Simulation summary

Formula	Space group	Theory	Remark	Result
Hf2Ni2GaSb	I-42d	r²SCAN + spin-orbit coupling	The undoped crystal's own electrons and holes change the coefficient by 10 μV/K or more up to 10¹⁹ per cm³ at 600 K and up to 10²⁰ at 900 K, and the second set's often at heavier doping and lower temperature too. Those values, of which some even have their sign reversed, hang on the gap, and on giving electrons and holes the same relaxation time. HSE06 gives these bands a gap of 0.50 eV	undoped electrical conductivity over relaxation time at 300 K 0.00011 ×10¹⁸ per Ω m s; undoped electrical conductivity over relaxation time at 600 K 0.063 ×10¹⁸ per Ω m s; undoped electrical conductivity over relaxation time at 900 K 0.70 ×10¹⁸ per Ω m s
Ba2Bi2O2S3	C2/m, No. 12	HSE06 + spin-orbit coupling	-	relaxation-time-normalized electrical conductivity of the undoped crystal along its most conductive axis at 900 K 0.00030 ×10¹⁸ per Ω m s; second-highest principal conductivity over scattering time at 900 K without doping 0.00011 ×10¹⁸ per Ω m s; intrinsic conductivity per relaxation time σ/τ at 900 K along the least conductive axis 3e-05 ×10¹⁸ per Ω m s
Sr4PtTi3O12	P4/m, No. 83	r²SCAN + spin-orbit coupling	The undoped crystal's own electrons and holes change the coefficient by 10 μV/K or more up to 10¹⁸ per cm³ at 900 K, and the second set's often at heavier doping and lower temperature too. Those values hang on the gap, and on giving electrons and holes the same relaxation time. r2SCAN usually makes a gap too narrow. HSE06 gives these bands a gap of 2.66 eV	intrinsic a-axis conductivity per unit relaxation time (σ_a/τ) at T = 900 K 0.0029 ×10¹⁸ per Ω m s; relaxation-time-normalized electrical conductivity of the undoped crystal parallel to the c axis at 900 K 0.00014 ×10¹⁸ per Ω m s
Ba2Cu2ZrS5	C2/m, No. 12	HSE06 + spin-orbit coupling	-	relaxation-time-normalized electrical conductivity of the undoped crystal along its most conductive axis at 600 K 0.00088 ×10¹⁸ per Ω m s; relaxation-time-normalized electrical conductivity of the undoped crystal along its most conductive axis at 900 K 0.039 ×10¹⁸ per Ω m s; second-highest principal conductivity over scattering time at 600 K without doping 0.00035 ×10¹⁸ per Ω m s; second-highest principal conductivity over scattering time at 900 K without doping 0.015 ×10¹⁸ per Ω m s; intrinsic conductivity per relaxation time σ/τ at 600 K along the least conductive axis 0.00017 ×10¹⁸ per Ω m s; intrinsic conductivity per relaxation time σ/τ at 900 K along the least conductive axis 0.0063 ×10¹⁸ per Ω m s
SrCaMgAsP	Cmc2_1, No. 36	HSE06 + spin-orbit coupling	-	undoped electrical conductivity over relaxation time at 900 K 0.00011 ×10¹⁸ per Ω m s
Ba3AsN	P6_3/mmc, No. 194	r²SCAN + spin-orbit coupling	The undoped crystal's own electrons and holes change the coefficient by 10 μV/K or more up to 10¹⁸ per cm³ at 900 K, and the second set's often at heavier doping and lower temperature too. Those values hang on the gap, and on giving electrons and holes the same relaxation time. r2SCAN usually makes a gap too narrow. HSE06 gives these bands a gap of 1.40 eV	undoped electrical conductivity over relaxation time at 600 K 0.00014 ×10¹⁸ per Ω m s; undoped electrical conductivity over relaxation time at 900 K 0.0079 ×10¹⁸ per Ω m s
kawazulite (Bi2Te2Se)	-	HSE06 + spin-orbit coupling	-	intrinsic a-axis conductivity per unit relaxation time (σ_a/τ) at T = 300 K 0.032 ×10¹⁸ per Ω m s; intrinsic a-axis conductivity per unit relaxation time (σ_a/τ) at T = 600 K 0.94 ×10¹⁸ per Ω m s; intrinsic a-axis conductivity per unit relaxation time (σ_a/τ) at T = 900 K 3.5 ×10¹⁸ per Ω m s; relaxation-time-normalized electrical conductivity of the undoped crystal parallel to the c axis at 300 K 0.0052 ×10¹⁸ per Ω m s; relaxation-time-normalized electrical conductivity of the undoped crystal parallel to the c axis at 600 K 0.16 ×10¹⁸ per Ω m s; relaxation-time-normalized electrical conductivity of the undoped crystal parallel to the c axis at 900 K 0.64 ×10¹⁸ per Ω m s
Cd2Si2AsP3	C2, No. 5	r²SCAN + spin-orbit coupling	-	undoped electrical conductivity over relaxation time at 900 K 0.00044 ×10¹⁸ per Ω m s
Bi3AsTe6	R3m	r²SCAN + spin-orbit coupling	The undoped crystal's own electrons and holes change the coefficient by 10 μV/K or more up to 10¹⁹ per cm³ at 300 K, up to 10²⁰ at 600 K and up to 10²⁰ at 900 K, and the second set's often at heavier doping and lower temperature too. Those values, of which some even have their sign reversed, hang on the gap, and on giving electrons and holes the same relaxation time. r2SCAN usually makes a gap too narrow. HSE06 gives these bands a gap of 0.07 eV	undoped electrical conductivity over relaxation time at 300 K 0.71 ×10¹⁸ per Ω m s; undoped electrical conductivity over relaxation time at 600 K 2.9 ×10¹⁸ per Ω m s; undoped electrical conductivity over relaxation time at 900 K 5.9 ×10¹⁸ per Ω m s
SrCa2As2	P-3m1, No. 164	r²SCAN + spin-orbit coupling	-	intrinsic a-axis conductivity per unit relaxation time (σ_a/τ) at T = 900 K 8.2e-05 ×10¹⁸ per Ω m s; relaxation-time-normalized electrical conductivity of the undoped crystal parallel to the c axis at 900 K 0.00011 ×10¹⁸ per Ω m s
Ca5Al2P6	Pbam, No. 55	HSE06 + spin-orbit coupling	-	undoped electrical conductivity over relaxation time at 600 K 0.00011 ×10¹⁸ per Ω m s; undoped electrical conductivity over relaxation time at 900 K 0.0082 ×10¹⁸ per Ω m s
BaCaAs2	P-62m	r²SCAN + spin-orbit coupling	The undoped crystal's own electrons and holes change the coefficient by 10 μV/K or more up to 10¹⁹ per cm³ at 300 K, up to 10²⁰ at 600 K and up to 10²⁰ at 900 K, and the second set's often at heavier doping and lower temperature too. Those values, of which some even have their sign reversed, hang on the gap, and on giving electrons and holes the same relaxation time. r2SCAN usually makes a gap too narrow. HSE06 gives these bands a gap of 0.46 eV	intrinsic a-axis conductivity per unit relaxation time (σ_a/τ) at T = 300 K 0.032 ×10¹⁸ per Ω m s; intrinsic a-axis conductivity per unit relaxation time (σ_a/τ) at T = 600 K 0.39 ×10¹⁸ per Ω m s; intrinsic a-axis conductivity per unit relaxation time (σ_a/τ) at T = 900 K 0.99 ×10¹⁸ per Ω m s; relaxation-time-normalized electrical conductivity of the undoped crystal parallel to the c axis at 300 K 0.27 ×10¹⁸ per Ω m s; relaxation-time-normalized electrical conductivity of the undoped crystal parallel to the c axis at 600 K 4.0 ×10¹⁸ per Ω m s; relaxation-time-normalized electrical conductivity of the undoped crystal parallel to the c axis at 900 K 13 ×10¹⁸ per Ω m s